Computed values

| crystal | space group | functional | result |
|---|---|---|---|
| Li2MnN2O8 | P4bm | PBE+U | magnetic moment 0.2 μB per atom |
| Cd4SSe2Te | P3m1 | SevenNet-0 (machine-learned potential) | lowest q = 0 optical phonon frequency ν_opt (minus sign if imaginary) 24.81 cm^-1 |